Simulation summary

## bare (111)-oriented rhodium surface, surface Rh atom (bonded to H and 9 Rh; level with the adsorbate-free surface's top heavy atom; one of 4 alike) beside reacted PH3 (split into HP (on Rh) and 2 × H (on Rh)), adsorbed at an areal density of 1.01/nm²
r2SCAN on r2SCAN+rVV10 geometries results
remark: other products may be lower
ground-state QTAIM charge of Rh: -0.01 e
Bader charge on core-ionised Rh, counting the hole's positive charge: -0.12 e

## amorphous Ru70Ta30 with one added Rh atom, starting positions at the largest voids, after relaxation, mean over sites
r2SCAN results
remark: a learned potential made the glass
Bader effective charge of Rh at the easiest hop's saddle, positive for electron loss: -0.73 e
volume of the Bader basin of Rh at the easiest hop's saddle: 16.4 Å^3
magnetic moment of Rh at the saddle point of the jump with the lowest migration barrier: 0.0 μB
first-neighbor distance of Rh at the saddle of the hop with the lowest activation energy: 2.44 Å

## amorphous W64B20N16 with one added Rh atom, starting positions at the largest voids, after relaxation, mean over sites
r2SCAN results
remark: a learned potential made the glass
Bader effective charge of Rh at the easiest hop's saddle, positive for electron loss: -0.34 e
volume of the Bader basin of Rh at the easiest hop's saddle: 15.4 Å^3
magnetic moment of Rh at the saddle point of the jump with the lowest migration barrier: 0.0 μB
first-neighbor distance of Rh at the saddle of the hop with the lowest activation energy: 2.04 Å

## Ir [Fm-3m], Rh substituting for Ir at an intrinsic stacking fault (ISF) on (111)
r2SCAN results
Bader charge on Rh at the site closest to the fault plane: 0.12 e
distance between rhodium and its closest atom, for Rh on the site nearest the fault plane: 2.719 Å
Bader charge on Rh in the bulk-like region far from the fault: 0.13 e
nearest-neighbor distance of Rh far from the fault: 2.72 Å
relaxation volume far from the fault: -0.5 Å^3